First-principles data

orthorhombic titanium monosilicide (Pnma, No. 62), Y diffusion by exchange with a vacancy, on the Ti site, paired with a V_Ti, axes b < c < a; PBEsol on r2SCAN geometries (remark: the same calculation in r2SCAN missed its lab check); activation energy of diffusion at a fixed vacancy concentration: 3.27 eV
amorphous Ga-Zn oxide (Ga:Zn = 2:1), Ga atom (bonded to 4 O; 3.73 Å from the defect) at an O vacancy (charge +2; the missing O was bonded to 2 Ga and 1 Zn; nearest metals Ga at 1.8 Å, Zn at 2.3 Å, Ga at 2.4 Å, Ga at 3.1 Å and Ga at 3.1 Å); r2SCAN (remark: not checked against measurements; a learned potential made the glass; without the cell's charged background, about 0.2 eV higher per unit of positive charge; with the core hole its sign may differ); initial-state Ga 1s binding-energy shift (relative to its element's mean in the defect-free film): -0.26 eV; initial-state Ga 1s binding-energy shift (relative to the same atom without the defect): 0.25 eV